Computed values

compound, space group, case, theory, result
orthorhombic BeCu₂PbSe₄, "Aem2, #39", -, HSE, calculated band gap E_g 0.00 eV
tetragonal RhCo₃Ag₃Cu, "P4̄m2, #115", "(110) plane strained biaxially by -2.25%, remaining dimensions unchanged", GGA-PBEsol, mean nearest-neighbor separation 2.543 Å; distance from rhodium to the closest atom in its first coordination shell 2.647 Å; largest Rh–ligand distance in the first coordination shell 2.708 Å
Nb5Pt2, I4/mmm, -, rMS-RPBEl, mean atomic volume 17.2 A^3/atom
ilmenite-type zinc metagermanate, -, shear strain of +2.25% between the [0001] and [11̄00] directions, GGA-PBEsol, average electron effective mass 0.23 m_e
tetragonal calcium acetylide, "I4/mmm, #139", under biaxial strain of -2.4% in the (110) plane, GGA-PBEsol, relative change in the (110) interplanar spacing 0.841 %
hexagonal Y₅Ge₃, "P6₃/mcm, #193", -, LDA, mean atomic volume 23.6 A^3/atom
vacancy-ordered double perovskite Rb₂MoBr₆, -, -, rVV10+U, mean atomic volume 31.6 A^3/atom
monoclinic ordered Ta₀.₅Nb₀.₅S₂, "Cm, #8", -, r2SCAN+D3(BJ), mean atomic volume 19.4 A^3/atom
trigonal Sr₂Ni₃, "P3̄m1, #164", -, r²SCAN, D(E) averaged from about 0.2 eV below to about 0.2 eV above E_F 0.820 states/eV per atom; G_VRH 18.19 GPa; Young's modulus E in the Hill approximation 47.46 GPa; C11 120.2 GPa; C12 40.34 GPa; C13 6.62 GPa
Cu3Au-type Mn₃Ge, -, "(111) plane strained biaxially by +1.6%, remaining dimensions unchanged", r²SCAN, mean nearest-neighbor separation 2.690 Å; distance from germanium to the closest atom in its first coordination shell 2.690 Å; largest Ge–ligand distance in the first coordination shell 2.719 Å
cubic NpN₂, "Fm3̄m, #225", -, PET-OMat-S (machine-learned potential), longitudinal wave speed c_L in a polycrystal 5.243 km/s; S-wave velocity of the polycrystalline material 2.598 km/s; θ_D from elastic constants 380.2 K
tetragonal MnBiO₄, "I4₁/amd, #141", parallel spin configuration, TASK, maximum local spin moment 2.115 Bohr magnetons